Simulation summary

[r2SCAN+D3] 1T-PtS2 (space group P-3m1): E_form = -0.45 eV per atom; vs observed: formation enthalpy = -108.8 kJ/mol
[PBE0] pyrophanite (MnTiO3): E_form = -2.77 eV per atom; vs observed: formation enthalpy = -1355.6 kJ/mol (298 K)
[r2SCAN+D4] fluorite-type LaH2 (space group Fm-3m, #225): E_form = -0.80 eV per atom; vs observed: formation enthalpy = -208 kJ/mol (298 K)
[HSE06, corrected for spin-orbit coupling] Th3P4-type La3Te4: E_form = -1.83 eV per atom